Computed values

isolated system of one neutral carbon atom and one neutral tellurium atom, state: lowest found, energy reference: free atoms / scalar-relativistic CCSD(T) (remark: not checked against measurements) / interaction energy (0.45 Å apart): 909.9 eV / interaction energy (0.5 Å apart): 681.1 eV / interaction energy (0.6 Å apart): 390.0 eV / interaction energy (0.7 Å apart): 232.7 eV / interaction energy (0.8 Å apart): 145.1 eV / interaction energy (0.9 Å apart): 93.80 eV